formula, case, method, remark, areal density of contacts between niobium in the film and strontium in the electrode [per nm²], min. contact length (film Nb to electrode Sr) [Å], average contact length d_avg from niobium in the film to strontium in the electrode [Å], areal density of contacts between potassium in the film and strontium in the electrode [per nm²], min. contact length (film K to electrode Sr) [Å], average contact length d_avg from potassium in the film to strontium in the electrode [Å]
P4mm KNbO₃(001) ferroelectric capacitor with SrO-terminated SrMoO₃(001) top and bottom electrodes in short circuit, "17 cation planes thick, ending in NbO2, cubic perovskite SrMoO3 strained to fit the film, started as one domain, polarity named as it started, at the interface that the polarization points away from", r2SCAN+rVV10, "not checked against measurements; the film split into two opposed domains, so its polarization and field are only means", 25.4, 3.47, 3.47, 6.3, 4.04, 4.04